Relaxed structures from a DFT study of one impact of a neutral 25 eV Kr atom on Si0.5Ge0.5(100)-(2×1), with one Cl on each dimer atom; incident along the normal, on a line that passes 0.53 Å from Cl 2.0 Å above the top and 1.22 Å from Ge at the top

They can include metastable forms, forms that only their symmetry keeps from distorting, and reference structures, such as a clean host or a free molecule. Many lattices were held, and may come from another functional. Learned potentials proposed many of the starting structures, and made any amorphous part.

A slab after an impact (16 Cl, 56 Ge, 32 H and 56 Si atoms), relaxed in r2SCAN with the first 64 atoms held:
160
Lattice="11.0667 11.0667 0 -11.0667 11.0667 0 0 0 25.2" pbc="T T F"
H -0.812 1.961 2.027
H 0.814 3.579 2.035
H -3.577 4.716 2.039
H 1.926 4.693 2.019
H -1.945 6.337 2.039
H 3.593 6.367 2
H -6.345 7.495 2.027
H -0.819 7.492 2.04
H 4.722 7.495 2.027
H -4.719 9.117 2.04
H 0.82 9.111 2.042
H 6.348 9.117 2.04
H -9.136 10.231 2.012
H -3.603 10.232 2.009
H 1.931 10.231 2.012
H 7.464 10.232 2.009
H -7.471 11.91 2.008
H -1.937 11.904 2.006
H 3.596 11.91 2.008
H 9.13 11.904 2.006
H -6.362 12.985 2.013
H -0.812 13.028 2.027
H 4.704 12.985 2.013
H 0.814 14.645 2.035
H -4.697 14.669 2.013
H 6.37 14.669 2.013
H -3.577 15.783 2.039
H 1.926 15.76 2.019
H -1.945 17.403 2.039
H 3.593 17.434 2
H -0.819 18.559 2.04
H 0.82 20.177 2.042
Si 0 2.767 2.954
Si -2.767 5.533 2.954
Ge 2.767 5.533 2.954
Si -5.533 8.3 2.954
Si 0 8.3 2.954
Si 5.533 8.3 2.954
Ge -8.3 11.067 2.954
Ge -2.767 11.067 2.954
Ge 2.767 11.067 2.954
Ge 8.3 11.067 2.954
Ge -5.533 13.833 2.954
Si 0 13.833 2.954
Ge 5.533 13.833 2.954
Si -2.767 16.6 2.954
Ge 2.767 16.6 2.954
Si 0 19.367 2.954
Si 1.383 1.383 4.337
Ge -1.383 4.15 4.337
Si 4.15 4.15 4.337
Si -4.15 6.917 4.337
Si 1.383 6.917 4.337
Si 6.917 6.917 4.337
Ge -6.917 9.683 4.337
Ge -1.383 9.683 4.337
Ge 4.15 9.683 4.337
Ge 9.683 9.683 4.337
Ge -4.15 12.45 4.337
Si 1.383 12.45 4.337
Ge 6.917 12.45 4.337
Ge -1.383 15.217 4.337
Si 4.15 15.217 4.337
Si 1.383 17.983 4.337
Si 8.233 8.386 5.635
Si 2.738 2.8 5.689
Ge -5.531 5.532 5.721
Si 0.049 5.508 5.693
Ge 5.48 5.554 5.727
Si -2.809 8.295 5.675
Ge 2.747 8.283 5.735
Si -5.522 11.05 5.718
Si 5.54 11.061 5.699
Si 2.715 13.882 5.659
Si 0.098 16.595 5.671
Ge 2.751 19.349 5.748
Ge 0.012 0.029 5.776
Ge -2.733 2.736 5.786
Ge 0.003 11.099 5.751
Ge -2.725 13.751 5.795
Si -2.588 16.738 6.372
Ge -1.049 18.407 6.824
Ge -1.4 6.891 6.975
Ge -6.938 12.447 7.036
Ge 4.106 12.456 6.974
Si 1.356 4.119 7.131
Si -4.127 4.16 7.058
Si -9.615 9.734 7.097
Ge -4.17 9.656 7.141
Si 1.398 9.698 7.052
Si 1.356 15.192 7.133
Si -1.351 1.388 7.232
Ge -6.909 6.918 7.221
Ge 4.116 6.919 7.238
Ge 6.885 9.692 7.171
Si -1.357 12.405 7.232
Ge -4.321 15.054 7.151
Si -2.783 5.536 8.364
Ge -0.001 8.304 8.356
Si -8.268 11.064 8.42
Si 2.766 11.056 8.357
Ge 5.537 13.837 8.354
Si -0.02 13.85 8.534
Ge 0.14 19.5 8.548
Si 0.034 2.749 8.583
Ge 2.706 5.471 8.629
Si -5.538 8.308 8.632
Si 5.508 8.311 8.623
Ge -2.817 11.064 8.627
Ge 8.334 11.053 8.64
Ge -5.556 13.631 8.639
Ge 2.725 16.547 8.595
Si -2.946 16.321 8.676
Si 1.411 12.392 9.743
Si -4.101 6.843 9.829
Si -1.339 9.621 9.814
Ge -1.422 4.222 9.863
Si -6.96 9.753 9.886
Si 4.066 9.768 9.863
Si -9.622 12.352 9.858
Ge 6.818 12.483 9.929
Ge 4.216 15.15 9.926
Si -4.165 17.925 9.877
Ge 1.293 6.983 9.962
Ge -1.633 14.935 10.022
Ge -6.892 15.143 10
Ge 1.254 17.901 10.013
Si -1.321 20.703 9.982
Ge -3.995 12.55 10.208
Si 0.373 10.69 10.965
Ge -3.32 3.324 11.134
Si -5.038 5.099 11.101
Si -0.535 6.038 11.144
Ge -2.263 7.79 11.064
Ge 2.139 8.982 11.107
Si -10.599 10.609 11.126
Si 4.998 11.51 11.114
Ge 3.24 13.235 11.076
Si -0.662 16.897 11.125
Ge -2.272 18.779 11.088
Ge 2.217 19.903 11.146
Si -5.998 11.511 11.157
Ge -7.795 13.22 11.187
Si -5.455 16.553 11.274
Cl 4.434 6.626 12.502
Cl -4.231 15.431 12.491
Cl -0.219 11.335 12.821
Cl -5.527 5.645 13.014
Cl 5.484 10.991 13.035
Cl -0.003 0.066 13.051
Cl -0.082 5.549 13.08
Cl -2.812 8.346 13.087
Cl -5.651 10.948 13.106
Cl 2.685 13.74 13.11
Cl -0.195 16.522 13.092
Cl -2.861 19.265 13.122
Cl -2.828 2.84 13.188
Cl -8.357 8.383 13.205
Cl -8.392 13.709 13.218
Cl 2.342 8.855 13.269

A slab (16 Cl, 56 Ge, 32 H and 56 Si atoms), relaxed in PBEsol with the first 64 atoms held:
160
Lattice="11.0667 11.0667 0 -11.0667 11.0667 0 0 0 25.2" pbc="T T F"
H -0.812 1.961 2.027
H 0.814 3.579 2.035
H -3.577 4.716 2.039
H 1.926 4.693 2.019
H -1.945 6.337 2.039
H 3.593 6.367 2
H -6.345 7.495 2.027
H -0.819 7.492 2.04
H 4.722 7.495 2.027
H -4.719 9.117 2.04
H 0.82 9.111 2.042
H 6.348 9.117 2.04
H -9.136 10.231 2.012
H -3.603 10.232 2.009
H 1.931 10.231 2.012
H 7.464 10.232 2.009
H -7.471 11.91 2.008
H -1.937 11.904 2.006
H 3.596 11.91 2.008
H 9.13 11.904 2.006
H -6.362 12.985 2.013
H -0.812 13.028 2.027
H 4.704 12.985 2.013
H 0.814 14.645 2.035
H -4.697 14.669 2.013
H 6.37 14.669 2.013
H -3.577 15.783 2.039
H 1.926 15.76 2.019
H -1.945 17.403 2.039
H 3.593 17.434 2
H -0.819 18.559 2.04
H 0.82 20.177 2.042
Si 0 2.767 2.954
Si -2.767 5.533 2.954
Ge 2.767 5.533 2.954
Si -5.533 8.3 2.954
Si 0 8.3 2.954
Si 5.533 8.3 2.954
Ge -8.3 11.067 2.954
Ge -2.767 11.067 2.954
Ge 2.767 11.067 2.954
Ge 8.3 11.067 2.954
Ge -5.533 13.833 2.954
Si 0 13.833 2.954
Ge 5.533 13.833 2.954
Si -2.767 16.6 2.954
Ge 2.767 16.6 2.954
Si 0 19.367 2.954
Si 1.383 1.383 4.337
Ge -1.383 4.15 4.337
Si 4.15 4.15 4.337
Si -4.15 6.917 4.337
Si 1.383 6.917 4.337
Si 6.917 6.917 4.337
Ge -6.917 9.683 4.337
Ge -1.383 9.683 4.337
Ge 4.15 9.683 4.337
Ge 9.683 9.683 4.337
Ge -4.15 12.45 4.337
Si 1.383 12.45 4.337
Ge 6.917 12.45 4.337
Ge -1.383 15.217 4.337
Si 4.15 15.217 4.337
Si 1.383 17.983 4.337
Si 2.724 2.807 5.657
Ge -5.528 5.53 5.716
Si 0.048 5.514 5.686
Si -2.808 8.302 5.677
Ge 2.752 8.281 5.738
Si 8.259 8.303 5.677
Si -5.52 11.048 5.702
Si 5.547 11.048 5.702
Si 2.723 13.873 5.657
Ge -5.528 16.597 5.716
Si 0.048 16.58 5.686
Ge 2.752 19.348 5.738
Ge 0.002 0.043 5.76
Ge -2.738 2.743 5.785
Ge 0.002 11.109 5.76
Ge -2.738 13.81 5.785
Ge -1.404 6.895 6.973
Ge -6.954 12.451 6.97
Ge 4.112 12.451 6.97
Ge -1.404 17.962 6.973
Si 1.359 4.123 7.103
Si -4.131 4.162 7.064
Si -9.668 9.703 7.06
Ge -4.163 9.668 7.147
Si 1.399 9.702 7.06
Ge 6.904 9.668 7.147
Si -4.131 15.229 7.064
Si 1.359 15.19 7.103
Si -1.356 1.396 7.215
Ge -6.906 6.916 7.205
Ge 4.16 6.916 7.205
Si -1.356 12.462 7.215
Si -2.781 5.542 8.364
Ge -0.013 8.316 8.357
Si -8.295 11.06 8.363
Si 2.772 11.06 8.363
Ge -5.533 13.835 8.363
Ge 5.534 13.835 8.363
Si -2.781 16.609 8.364
Ge -0.013 19.383 8.357
Si 0.032 2.765 8.545
Si 0.032 13.831 8.545
Ge 2.72 5.485 8.572
Si -5.532 8.308 8.612
Si 5.535 8.308 8.612
Ge -2.734 11.058 8.605
Ge 8.333 11.058 8.605
Ge 2.72 16.552 8.572
Ge -1.411 4.221 9.843
Si -4.098 6.855 9.821
Si -6.963 9.763 9.825
Si 4.104 9.763 9.825
Si -9.636 12.367 9.799
Si 1.431 12.367 9.799
Ge -1.411 15.288 9.843
Si -4.098 17.922 9.821
Ge 1.305 6.965 9.905
Si -1.299 9.629 9.876
Ge -4.226 12.479 9.918
Ge 6.841 12.479 9.918
Ge -6.86 15.165 9.919
Ge 4.207 15.165 9.919
Ge 1.305 18.032 9.905
Si -1.299 20.695 9.876
Si -10.59 10.611 11.038
Si 0.477 10.611 11.038
Ge -3.31 3.329 11.107
Si -5.031 5.097 11.077
Si -0.516 6.035 11.107
Ge -2.252 7.778 11.058
Ge -8.822 8.888 11.067
Ge 2.244 8.888 11.067
Si -6.049 11.509 11.088
Si 5.017 11.509 11.088
Ge -7.797 13.241 11.085
Ge 3.27 13.241 11.085
Ge -3.31 14.396 11.107
Si -5.031 16.164 11.077
Si -0.516 17.102 11.107
Ge -2.252 18.845 11.058
Cl -0.002 0.057 12.97
Cl -5.484 5.617 13.013
Cl 5.583 5.617 13.013
Cl -5.591 11.011 13.027
Cl 5.476 11.011 13.027
Cl -0.002 11.124 12.97
Cl -0.06 5.552 13.051
Cl -2.787 8.298 13.093
Cl 8.28 8.298 13.093
Cl -8.323 8.415 13.123
Cl 2.743 8.415 13.123
Cl -8.341 13.734 13.124
Cl 2.726 13.735 13.124
Cl -0.06 16.619 13.051
Cl -2.812 2.869 13.166
Cl -2.812 13.935 13.166

A slab after an impact (16 Cl, 56 Ge, 32 H and 56 Si atoms), relaxed in PBEsol with the first 64 atoms held:
160
Lattice="11.0667 11.0667 0 -11.0667 11.0667 0 0 0 25.2" pbc="T T F"
H -0.812 1.961 2.027
H 0.814 3.579 2.035
H -3.577 4.716 2.039
H 1.926 4.693 2.019
H -1.945 6.337 2.039
H 3.593 6.367 2
H -6.345 7.495 2.027
H -0.819 7.492 2.04
H 4.722 7.495 2.027
H -4.719 9.117 2.04
H 0.82 9.111 2.042
H 6.348 9.117 2.04
H -9.136 10.231 2.012
H -3.603 10.232 2.009
H 1.931 10.231 2.012
H 7.464 10.232 2.009
H -7.471 11.91 2.008
H -1.937 11.904 2.006
H 3.596 11.91 2.008
H 9.13 11.904 2.006
H -6.362 12.985 2.013
H -0.812 13.028 2.027
H 4.704 12.985 2.013
H 0.814 14.645 2.035
H -4.697 14.669 2.013
H 6.37 14.669 2.013
H -3.577 15.783 2.039
H 1.926 15.76 2.019
H -1.945 17.403 2.039
H 3.593 17.434 2
H -0.819 18.559 2.04
H 0.82 20.177 2.042
Si 0 2.767 2.954
Si -2.767 5.533 2.954
Ge 2.767 5.533 2.954
Si -5.533 8.3 2.954
Si 0 8.3 2.954
Si 5.533 8.3 2.954
Ge -8.3 11.067 2.954
Ge -2.767 11.067 2.954
Ge 2.767 11.067 2.954
Ge 8.3 11.067 2.954
Ge -5.533 13.833 2.954
Si 0 13.833 2.954
Ge 5.533 13.833 2.954
Si -2.767 16.6 2.954
Ge 2.767 16.6 2.954
Si 0 19.367 2.954
Si 1.383 1.383 4.337
Ge -1.383 4.15 4.337
Si 4.15 4.15 4.337
Si -4.15 6.917 4.337
Si 1.383 6.917 4.337
Si 6.917 6.917 4.337
Ge -6.917 9.683 4.337
Ge -1.383 9.683 4.337
Ge 4.15 9.683 4.337
Ge 9.683 9.683 4.337
Ge -4.15 12.45 4.337
Si 1.383 12.45 4.337
Ge 6.917 12.45 4.337
Ge -1.383 15.217 4.337
Si 4.15 15.217 4.337
Si 1.383 17.983 4.337
Si -4.1 15.263 4.679
Si 2.724 13.878 5.644
Si 2.732 2.8 5.693
Ge -5.535 5.535 5.712
Si 0.043 5.514 5.684
Si -2.812 8.302 5.672
Ge 2.714 8.318 5.727
Si 8.257 8.305 5.695
Si -5.537 11.05 5.724
Si 5.542 11.061 5.694
Si 0.049 16.601 5.701
Ge 2.755 19.346 5.739
Ge 0 0.044 5.763
Ge -2.739 2.743 5.78
Ge 5.363 5.695 5.821
Ge 0.005 11.107 5.752
Ge -2.621 13.682 5.906
Si -4.135 4.165 7.048
Ge -1.406 6.897 6.965
Ge -6.918 12.477 7.028
Ge 4.105 12.454 6.96
Ge -1.398 17.978 6.996
Si 1.35 4.137 7.111
Si -9.653 9.715 7.053
Ge -4.153 9.678 7.135
Si 1.384 9.718 7.069
Ge 6.887 9.689 7.14
Si 1.373 15.192 7.075
Si -1.36 1.398 7.214
Ge -6.906 6.921 7.207
Ge -4.146 15.266 7.223
Ge 4.003 7.059 7.353
Si -1.238 12.346 7.368
Si -2.791 5.545 8.348
Ge 5.527 13.843 8.342
Ge -0.024 8.318 8.353
Si -8.288 11.065 8.364
Si 2.773 11.068 8.356
Ge 0.008 19.394 8.356
Ge -5.468 13.725 8.547
Si -2.665 16.606 8.48
Si 0.032 2.764 8.55
Ge 2.67 5.471 8.646
Si -5.542 8.329 8.597
Ge 8.335 11.053 8.607
Si 0.025 13.942 8.564
Ge 2.703 16.563 8.561
Si 5.538 8.372 8.65
Ge -2.86 11.107 8.665
Si 1.424 12.424 9.725
Ge -1.416 4.237 9.831
Si -4.107 6.866 9.797
Si -1.356 9.648 9.809
Si -6.976 9.765 9.83
Si -9.624 12.373 9.802
Si -4.077 17.963 9.785
Si 4.071 9.795 9.87
Ge 6.825 12.482 9.899
Ge -6.866 15.162 9.943
Ge 4.202 15.175 9.898
Ge 1.214 17.951 9.917
Si -1.291 20.687 9.88
Ge 1.273 7.006 9.964
Ge -1.677 14.979 9.998
Ge -3.969 12.676 10.237
Si 0.38 10.716 10.934
Ge -2.277 7.804 11.041
Si -10.577 10.601 11.03
Ge 2.216 19.893 11.048
Ge -3.321 3.337 11.076
Si -5.035 5.107 11.054
Si -0.56 6.052 11.122
Ge 2.138 9.005 11.086
Si -5.988 11.537 11.058
Si 5.005 11.543 11.102
Ge -7.783 13.224 11.106
Ge 3.251 13.26 11.064
Si -5.397 16.594 11.148
Si -0.647 16.929 11.063
Ge -2.231 18.818 11.063
Cl 4.513 6.79 12.293
Cl -4.21 15.504 12.434
Cl -0.194 11.344 12.812
Cl -0.003 0.054 12.958
Cl -5.489 5.631 12.989
Cl -5.655 10.976 13.021
Cl 5.475 11.015 13.031
Cl -0.11 16.59 13.028
Cl -2.835 2.86 13.133
Cl -0.126 5.552 13.066
Cl 8.239 8.245 13.09
Cl -2.819 8.344 13.068
Cl -8.337 8.411 13.111
Cl -8.356 13.72 13.136
Cl 2.697 13.743 13.102
Cl 2.35 8.848 13.242

A slab (16 Cl, 56 Ge, 32 H and 56 Si atoms), relaxed in RPBE with the first 64 atoms held:
160
Lattice="11.0667 11.0667 0 -11.0667 11.0667 0 0 0 25.2" pbc="T T F"
H -0.812 1.961 2.027
H 0.814 3.579 2.035
H -3.577 4.716 2.039
H 1.926 4.693 2.019
H -1.945 6.337 2.039
H 3.593 6.367 2
H -6.345 7.495 2.027
H -0.819 7.492 2.04
H 4.722 7.495 2.027
H -4.719 9.117 2.04
H 0.82 9.111 2.042
H 6.348 9.117 2.04
H -9.136 10.231 2.012
H -3.603 10.232 2.009
H 1.931 10.231 2.012
H 7.464 10.232 2.009
H -7.471 11.91 2.008
H -1.937 11.904 2.006
H 3.596 11.91 2.008
H 9.13 11.904 2.006
H -6.362 12.985 2.013
H -0.812 13.028 2.027
H 4.704 12.985 2.013
H 0.814 14.645 2.035
H -4.697 14.669 2.013
H 6.37 14.669 2.013
H -3.577 15.783 2.039
H 1.926 15.76 2.019
H -1.945 17.403 2.039
H 3.593 17.434 2
H -0.819 18.559 2.04
H 0.82 20.177 2.042
Si 0 2.767 2.954
Si -2.767 5.533 2.954
Ge 2.767 5.533 2.954
Si -5.533 8.3 2.954
Si 0 8.3 2.954
Si 5.533 8.3 2.954
Ge -8.3 11.067 2.954
Ge -2.767 11.067 2.954
Ge 2.767 11.067 2.954
Ge 8.3 11.067 2.954
Ge -5.533 13.833 2.954
Si 0 13.833 2.954
Ge 5.533 13.833 2.954
Si -2.767 16.6 2.954
Ge 2.767 16.6 2.954
Si 0 19.367 2.954
Si 1.383 1.383 4.337
Ge -1.383 4.15 4.337
Si 4.15 4.15 4.337
Si -4.15 6.917 4.337
Si 1.383 6.917 4.337
Si 6.917 6.917 4.337
Ge -6.917 9.683 4.337
Ge -1.383 9.683 4.337
Ge 4.15 9.683 4.337
Ge 9.683 9.683 4.337
Ge -4.15 12.45 4.337
Si 1.383 12.45 4.337
Ge 6.917 12.45 4.337
Ge -1.383 15.217 4.337
Si 4.15 15.217 4.337
Si 1.383 17.983 4.337
Si 2.726 2.802 5.694
Si 0.049 5.518 5.724
Si -2.809 8.293 5.711
Si 8.257 8.293 5.711
Si -5.525 11.053 5.742
Si 5.542 11.053 5.742
Si 2.726 13.868 5.694
Si 0.049 16.585 5.724
Ge 0.012 0.04 5.801
Ge -2.741 2.748 5.833
Ge -5.519 5.523 5.754
Ge 2.743 8.286 5.776
Ge 0.012 11.107 5.801
Ge -2.741 13.814 5.833
Ge -5.519 16.59 5.754
Ge 2.743 19.352 5.776
Ge -1.408 6.891 7.056
Si -9.662 9.706 7.148
Si 1.405 9.706 7.148
Ge -6.955 12.449 7.057
Ge 4.111 12.45 7.057
Ge -1.408 17.958 7.056
Si 1.358 4.12 7.166
Si -4.126 4.167 7.154
Ge -4.167 9.663 7.215
Ge 6.9 9.663 7.215
Si -4.126 15.234 7.155
Si 1.358 15.186 7.166
Si -1.347 1.399 7.288
Ge -6.904 6.919 7.279
Ge 4.163 6.919 7.279
Si -1.347 12.466 7.288
Si -2.787 5.542 8.49
Ge -0.01 8.319 8.478
Si -8.293 11.054 8.488
Si 2.774 11.054 8.488
Ge -5.528 13.84 8.486
Ge 5.539 13.84 8.486
Si -2.787 16.609 8.49
Ge -0.01 19.386 8.478
Si 0.04 2.762 8.646
Si 0.04 13.829 8.646
Ge 2.717 5.479 8.676
Si -5.531 8.305 8.734
Si 5.536 8.305 8.734
Ge -2.723 11.055 8.713
Ge 8.343 11.055 8.713
Ge 2.717 16.546 8.676
Si -9.636 12.365 9.943
Si 1.431 12.365 9.943
Ge -1.404 4.22 9.995
Si -4.102 6.851 9.977
Si -1.298 9.627 10.03
Si -6.955 9.766 9.976
Si 4.112 9.766 9.976
Ge -1.404 15.287 9.995
Si -4.102 17.918 9.977
Si -1.298 20.693 10.03
Ge 1.307 6.957 10.062
Ge -4.222 12.473 10.076
Ge 6.845 12.473 10.076
Ge -6.861 15.171 10.077
Ge 4.205 15.171 10.077
Ge 1.307 18.024 10.062
Si -10.604 10.624 11.22
Si 0.463 10.625 11.22
Ge -3.304 3.323 11.321
Si -5.044 5.113 11.279
Si -0.503 6.024 11.31
Ge -2.261 7.786 11.267
Ge -8.81 8.882 11.268
Ge 2.257 8.882 11.268
Si -6.039 11.495 11.289
Si 5.027 11.495 11.289
Ge -7.807 13.247 11.291
Ge 3.259 13.247 11.291
Ge -3.304 14.39 11.321
Si -5.044 16.18 11.279
Si -0.503 17.091 11.31
Ge -2.261 18.853 11.267
Cl -0.065 0.106 13.148
Cl -0.065 11.172 13.148
Cl -5.552 5.666 13.209
Cl 5.514 5.666 13.209
Cl -5.547 10.972 13.23
Cl 5.52 10.972 13.23
Cl -0.015 5.508 13.254
Cl -2.81 8.345 13.32
Cl 8.257 8.345 13.32
Cl -8.306 8.379 13.348
Cl 2.76 8.379 13.348
Cl -0.015 16.574 13.254
Cl 2.704 2.707 13.351
Cl -2.798 2.828 13.401
Cl 2.704 13.774 13.351
Cl -2.798 13.894 13.4

A slab after an impact (16 Cl, 56 Ge, 32 H and 56 Si atoms), relaxed in RPBE with the first 64 atoms held:
160
Lattice="11.0667 11.0667 0 -11.0667 11.0667 0 0 0 25.2" pbc="T T F"
H -0.812 1.961 2.027
H 0.814 3.579 2.035
H -3.577 4.716 2.039
H 1.926 4.693 2.019
H -1.945 6.337 2.039
H 3.593 6.367 2
H -6.345 7.495 2.027
H -0.819 7.492 2.04
H 4.722 7.495 2.027
H -4.719 9.117 2.04
H 0.82 9.111 2.042
H 6.348 9.117 2.04
H -9.136 10.231 2.012
H -3.603 10.232 2.009
H 1.931 10.231 2.012
H 7.464 10.232 2.009
H -7.471 11.91 2.008
H -1.937 11.904 2.006
H 3.596 11.91 2.008
H 9.13 11.904 2.006
H -6.362 12.985 2.013
H -0.812 13.028 2.027
H 4.704 12.985 2.013
H 0.814 14.645 2.035
H -4.697 14.669 2.013
H 6.37 14.669 2.013
H -3.577 15.783 2.039
H 1.926 15.76 2.019
H -1.945 17.403 2.039
H 3.593 17.434 2
H -0.819 18.559 2.04
H 0.82 20.177 2.042
Si 0 2.767 2.954
Si -2.767 5.533 2.954
Ge 2.767 5.533 2.954
Si -5.533 8.3 2.954
Si 0 8.3 2.954
Si 5.533 8.3 2.954
Ge -8.3 11.067 2.954
Ge -2.767 11.067 2.954
Ge 2.767 11.067 2.954
Ge 8.3 11.067 2.954
Ge -5.533 13.833 2.954
Si 0 13.833 2.954
Ge 5.533 13.833 2.954
Si -2.767 16.6 2.954
Ge 2.767 16.6 2.954
Si 0 19.367 2.954
Si 1.383 1.383 4.337
Ge -1.383 4.15 4.337
Si 4.15 4.15 4.337
Si -4.15 6.917 4.337
Si 1.383 6.917 4.337
Si 6.917 6.917 4.337
Ge -6.917 9.683 4.337
Ge -1.383 9.683 4.337
Ge 4.15 9.683 4.337
Ge 9.683 9.683 4.337
Ge -4.15 12.45 4.337
Si 1.383 12.45 4.337
Ge 6.917 12.45 4.337
Ge -1.383 15.217 4.337
Si 4.15 15.217 4.337
Si 1.383 17.983 4.337
Si -4.097 15.304 4.767
Si 2.731 2.799 5.732
Si 0.048 5.515 5.728
Si -2.816 8.293 5.707
Si 8.254 8.295 5.741
Si 5.538 11.059 5.746
Si 2.725 13.879 5.679
Si 0.044 16.603 5.749
Ge 0.01 0.044 5.817
Ge -2.741 2.749 5.837
Ge -5.528 5.531 5.76
Ge 2.701 8.327 5.778
Si -5.539 11.049 5.77
Ge -0.001 11.122 5.809
Ge 2.746 19.351 5.79
Ge 5.342 5.715 5.865
Ge -2.628 13.681 5.949
Ge -1.41 6.894 7.055
Ge -6.935 12.464 7.119
Ge 4.098 12.455 7.053
Si 1.36 15.179 7.14
Ge -1.427 17.956 7.102
Si 1.354 4.135 7.19
Si -4.133 4.169 7.155
Si -9.664 9.704 7.163
Ge -4.157 9.665 7.21
Si 1.378 9.728 7.174
Ge 6.886 9.679 7.235
Si -1.35 1.407 7.302
Ge -6.906 6.922 7.298
Ge -4.162 15.268 7.362
Ge 4 7.076 7.474
Si -1.25 12.367 7.47
Si -2.795 5.551 8.493
Ge -0.025 8.32 8.495
Si -8.297 11.052 8.51
Si 2.762 11.075 8.501
Ge 5.527 13.842 8.486
Ge -0.007 19.382 8.5
Si 0.039 2.767 8.668
Si -5.544 8.334 8.734
Ge 8.347 11.056 8.736
Ge -5.477 13.694 8.709
Si 0.031 13.958 8.681
Si -2.675 16.605 8.667
Ge 2.685 16.558 8.673
Ge 2.667 5.464 8.785
Si 5.541 8.375 8.823
Ge -2.875 11.102 8.792
Si 1.414 12.437 9.89
Ge -1.411 4.237 10.006
Si -4.113 6.872 9.972
Si -1.365 9.651 9.974
Si -6.948 9.796 10.012
Si -9.631 12.372 9.965
Si -4.095 17.956 10.026
Si 4.057 9.81 10.052
Ge 6.829 12.48 10.085
Ge -6.867 15.158 10.14
Ge 4.19 15.186 10.067
Ge 1.247 17.978 10.105
Si -1.298 20.682 10.057
Ge 1.275 7.014 10.154
Ge -1.622 15.003 10.209
Ge -3.925 12.693 10.443
Si 0.333 10.761 11.139
Si -10.597 10.618 11.233
Ge -3.32 3.34 11.318
Si -5.057 5.13 11.269
Ge -2.281 7.814 11.267
Ge -8.814 8.855 11.272
Ge 2.116 9.037 11.335
Si -5.956 11.542 11.294
Si 5.005 11.54 11.325
Ge -7.801 13.216 11.345
Ge 3.232 13.276 11.294
Si -0.594 16.959 11.295
Ge -2.232 18.834 11.318
Si -0.547 6.043 11.35
Si -5.402 16.566 11.442
Cl 4.526 6.69 12.69
Cl -4.222 15.426 12.724
Cl -0.316 11.444 12.991
Cl -0.057 0.095 13.164
Cl -5.564 5.672 13.203
Cl -0.073 5.531 13.299
Cl -2.832 8.373 13.315
Cl -5.626 10.968 13.277
Cl 5.494 11.013 13.267
Cl -0.088 16.548 13.279
Cl 2.689 2.706 13.394
Cl -2.827 2.853 13.402
Cl 8.25 8.314 13.369
Cl -8.356 8.383 13.368
Cl 2.681 13.786 13.357
Cl 2.306 8.867 13.527
